r2SCAN+rVV10 run on orthorhombic BaDy2Te4 (barium dysprosium telluride) in Pnma, No. 62 finished: average Ba Bader charge = 1.42 e, average Dy Bader charge = 1.79 e, average Te Bader charge = -1.25 e
DFT-r2SCAN run on Zr5VAu2 in P-4m2 finished: average Zr Bader charge = 0.88 e, average V Bader charge = 0.19 e, average Au Bader charge = -2.28 e
DFT-r2SCAN run on HoNiAl in P-62m finished: average Ho Bader charge = 1.42 e, average Ni Bader charge = -2.01 e, average Al Bader charge = 0.59 e
r2SCAN+rVV10 run on orthorhombic Y4NiTe3 (yttrium nickel telluride) in Cmmm, No. 65 finished: average Y Bader charge = 1.65 e, average Ni Bader charge = -2.22 e, average Te Bader charge = -1.46 e
DFT-r2SCAN run on tetragonal Sc2CrAgC (scandium chromium silver carbide) in P4/mmm, No. 123 finished: average Sc Bader charge = 1.62 e, average Cr Bader charge = 0.51 e, average Ag Bader charge = -1.63 e, average C Bader charge = -2.11 e
DFT-r2SCAN run on orthorhombic Hf-Nb-Co compound Hf2NbCo2 in Immm, No. 71 finished: average Hf Bader charge = 1.38 e, average Nb Bader charge = 0.26 e, average Co Bader charge = -1.52 e
DFT-r2SCAN run on tetragonal Pd-Au-In compound Pd4Au3In in I4/mmm, No. 139 finished: average Pd Bader charge = -0.08 e, average Au Bader charge = -0.19 e, average In Bader charge = 0.90 e
DFT-r2SCAN run on monoclinic Ag3ReBr2F6 in C2/m, No. 12 finished: average Ag Bader charge = 0.63 e, average Re Bader charge = 2.89 e, average Br Bader charge = -0.43 e, average F Bader charge = -0.65 e
r2SCAN+rVV10 run on monoclinic LaEuBr4 (lanthanum europium bromide) in C2/c, No. 15 finished: average La Bader charge = 1.48 e, average Eu Bader charge = 1.54 e, average Br Bader charge = -0.75 e
DFT-r2SCAN run on NdZn3 in Pnma finished: average Nd Bader charge = 1.39 e, average Zn Bader charge = -0.46 e
DFT-r2SCAN run on tetragonal Sc2TaCo5B2 (scandium tantalum cobalt boride) in P4/mbm, No. 127 finished: average Sc Bader charge = 1.57 e, average Ta Bader charge = 0.98 e, average Co Bader charge = -0.58 e, average B Bader charge = -0.61 e
DFT-r2SCAN run on orthorhombic HoMo3B7 (holmium molybdenum boride) in Pnma, No. 62 finished: average Ho Bader charge = 1.58 e, average Mo Bader charge = 0.86 e, average B Bader charge = -0.60 e
DFT-r2SCAN run on Ag6InGa in R-3 finished: average Ag Bader charge = -0.12 e, average In Bader charge = 0.44 e, average Ga Bader charge = 0.28 e
DFT-r2SCAN run on monoclinic K3ScZr2S6 (potassium scandium zirconium sulfide) in C2/m, No. 12 finished: average K Bader charge = 0.79 e, average Sc Bader charge = 1.80 e, average Zr Bader charge = 2.03 e, average S Bader charge = -1.37 e
r2SCAN+rVV10 run on monoclinic Ba5Cd2As4O2 in C2/m, No. 12 finished: average Ba Bader charge = 1.38 e, average Cd Bader charge = 0.36 e, average As Bader charge = -1.17 e, average O Bader charge = -1.46 e
r2SCAN+rVV10 run on tetragonal Cs3Pb2I2Cl5 in I4/mmm, No. 139 finished: average Cs Bader charge = 0.87 e, average Pb Bader charge = 1.25 e, average I Bader charge = -0.70 e, average Cl Bader charge = -0.74 e
r2SCAN+U run on ZnMnAsO6 in P-31c finished: average Zn Bader charge = 1.47 e, average Mn Bader charge = 2.03 e, average As Bader charge = 2.89 e, average O Bader charge = -1.07 e
DFT-r2SCAN run on tetragonal BaZnSbF in P4/nmm, No. 129 finished: average Ba Bader charge = 1.56 e, average Zn Bader charge = 0.36 e, average Sb Bader charge = -1.04 e, average F Bader charge = -0.87 e
DFT-r2SCAN run on rhombohedral Y-Zr-Al compound Y3ZrAl8 in R3m, No. 160 finished: average Y Bader charge = 1.38 e, average Zr Bader charge = 0.96 e, average Al Bader charge = -0.64 e
r2SCAN+rVV10 run on triclinic C15H13NO3 in P-1, No. 2 finished: average C Bader charge = 0.28 e, average H Bader charge = 0.06 e, average O Bader charge = -1.19 e, average N Bader charge = -1.35 e
DFT-r2SCAN run on orthorhombic SrGeOS2 in P212121, No. 19 finished: average Sr Bader charge = 1.62 e, average Ge Bader charge = 1.91 e, average O Bader charge = -1.33 e, average S Bader charge = -1.10 e
DFT-r2SCAN run on Hf2NiPdSn2 in Pm finished: average Hf Bader charge = 1.65 e, average Ni Bader charge = -1.19 e, average Pd Bader charge = -1.53 e, average Sn Bader charge = -0.29 e
r2SCAN+rVV10 run on monoclinic AgBi2SbTe4 in P2/m, No. 10 finished: average Ag Bader charge = 0.20 e, average Bi Bader charge = 0.57 e, average Sb Bader charge = 0.35 e, average Te Bader charge = -0.42 e
DFT-r2SCAN run on orthorhombic Sc-Pt-Ga compound Sc6Pt2Ga in Immm, No. 71 finished: average Sc Bader charge = 1.23 e, average Pt Bader charge = -2.55 e, average Ga Bader charge = -2.28 e